With PBE, we obtain for a neutral Ga interstitial in YIn2GaO6 (space group R3) (40-atom cell, from the pure elements) a formation energy of 3.58 eV. With PBE+D3(BJ), we obtain for a neutral silicon-site vacancy (site 1 of 2) in hexagonal Si<sub>4</sub>C<sub>3</sub>Ge (space group P6<sub>3</sub>mc, no. 186) (32-atom simulation cell, with respect to the elemental phases) (remark: doubtful: it includes the strain energy of another functional's geometry) a formation energy of 3.76 eV. With r²SCAN, we obtain for a neutral tellurium-site vacancy (3-fold site) in a sheet of GeSb<sub>2</sub>Se<sub>2</sub>Te<sub>2</sub> (28-atom simulation cell, with respect to the elemental phases) a formation energy of 1.36 eV. With MACE-MPA-0 (machine-learned potential), we obtain for a neutral Cd vacancy in zinc-blende CdTe (space group F-43m) (32-atom cell, Te-rich) a formation energy of 0.31 eV. Calculations on a neutral aluminum-site vacancy in hexagonal TiAl (space group P-6m2, no. 187) (36-atom cell, Ti-rich growth conditions) with WC (remark: doubtful: it includes the strain energy of another functional's geometry) yield a formation energy of 2.07 eV. With LDA, we obtain for a neutral sulfur-site vacancy (next to 3 Ti) in trigonal TiSnS<sub>4</sub> (space group P-3m1, no. 164) (24-atom simulation cell, with respect to the elemental phases) (remark: doubtful: it includes the strain energy of another functional's geometry) a formation energy of 2.65 eV. With PBE, we obtain for a neutral Ge vacancy in SnGeSi4 (space group P-1) (36-atom cell, from the pure elements) (remark: doubtful: it includes the strain energy of another functional's geometry) a formation energy of 2.52 eV. With r²SCAN, we obtain for a neutral cadmium-on-mercury antisite (site 2 of 3) in trigonal Cd<sub>2</sub>Hg<sub>3</sub>ZnTe<sub>6</sub> (space group P3m1, no. 156) (36-atom simulation cell, with respect to the elemental phases) (remark: doubtful) a formation energy of -0.73 eV.